Task: estimate the DFT-PBEsol result for gallium incorporated on the aluminum sublattice (site 1 of 3) in monoclinic hafnium trialuminide (C2/m, No. 12) (1 out of 24).
Answer: density of states within about 0.4 eV of the Fermi energy 0.268 states/eV per atom

Q: What does DFT-PBE give for YAl3P3N (Cm)?
A: The calculated bandgap energy is 1.24 eV.

Q: What does HSE06@PBE give for the (110) facet of tetragonal zinc orthogermanate (I$\bar{4}$2d, No. 122) (thickness t = 7.6 Å)?
A: The calculated min. direct gap is 4.062 eV.
Measurements on bulk Zn2GeO4 (R-3) find a band gap of 4.9 eV (300 K).

Q: What does DFT-r2SCAN give for the (11$\bar{2}$0) facet of rhombohedral Ga$_4$P$_2$AsSb (R3m, No. 160) (thickness t = 10.2 Å)?
A: The mean nearest-neighbor separation is 2.392 Å, the slab thickness between the outermost nuclei is 9.209 Å and the shortest nearest-neighbor distance is 2.312 Å.

Q: What does DFT-PBEsol give for the (001) facet of fcc titanium (thickness t = 6.2 Å)?
A: The density of states within about 0.2 eV of the Fermi energy is 2.255 states/eV per atom.

Task: estimate the DFT-PBEsol result for silicon incorporated on the arsenic sublattice in orthorhombic InGa$_2$P$_2$As (Imm2, No. 44) (1 out of 5).
Answer: unit-cell edge length a 3.913 Å, unit cell dimension b 4.005 Å, c-axis lattice parameter 17.25 Å, average nearest-neighbor distance at the 4-coordinate dopant site 2.462 Å and atomic volume change ΔΩ/Ω$_0$ -0.333 %

Q: What does HSE06@PBE give for the (100) facet of orthorhombic SnHfO$_4$ (Cmmm, No. 65) (thickness t = 13.5 Å)?
A: The ionisation energy is 8.71 eV.

Q: What does PBE+D3(BJ) give for B substituting for C (site 4 of 5) in SnSi4C5 (P3m1) (1 in 15)?
A: The calculated largest gap near E$_F$ is 1.166 eV and the calculated E$_{LUMO}$ − E$_{HOMO}$ is 0.000 eV.

Task: estimate the PET-OMat-S (machine-learned potential) result for cubic WAu$_3$ (Fm$\bar{3}$m, No. 225).
Answer: V/N 17.3 Å^3/atom

Q: What does DFT-PBEsol give for the (11-20) surface of AlBNSb (R3m) (6.8 Å film)?
A: The E$_{vac}$ − E$_{CBM}$ is 4.06 eV.

Q: What does DFT-PBE give for a neutral fluorine vacancy defect in cubic KSF (Fm$\bar{3}$m, No. 225) (36-atom simulation cell, with respect to the elemental phases)?
A: The E$_f$ is 6.13 eV.

Q: What does DFT-PBE give for PbCdTe2 (R-3m)?
A: The V/N is 31.7 Å^3/atom.

Q: What does WC give for the (110) facet of tetragonal Mg$_3$Zn$_2$O$_5$ (I4/mmm, No. 139) (thickness t = 4.2 Å) (remark: doubtful: it includes the strain energy of another functional's geometry)?
A: The surface energy per unit area is 1.07 J m⁻².

Task: estimate the optB86b-vdW result for the (110) surface of NiCuAl2 (P4/mmm) (8.3 Å film).
Answer: density of states within about 0.2 eV of the Fermi energy 0.379 states/eV per atom

Q: What does PBE+D3(BJ) give for indium incorporated on the bismuth sublattice (site 1 of 3) in tsumoite (bismuth monotelluride) (1 out of 18)?
A: The substitution energy is 0.02 eV.

Task: estimate the DFT-PBE result for trigonal Ge$_5$SiC$_2$ (P3m1, No. 156).
Answer: calculated bandgap energy 0.00 eV